RPBE run on Co2Ge (space group Pnma), (210) surface finished: E_surf = 1.35 J/m2
r2SCAN meta-GGA run on Rb2Mo3O10 (rubidium trimolybdate) (space group C2/c) finished: crystal density = 3.88 g/cc, energy above the convex hull of competing phases = -6 meV/atom, cohesive energy (E_coh) = 5.33 eV per atom